DFT results

compound; space group; theory; mean atomic volume [Å³ per atom]
VMo3; Fm-3m; DFT-LDA; 14.5
SrCa₃Au₂Sb₂; P4̄m2; DFT-LDA; 25.3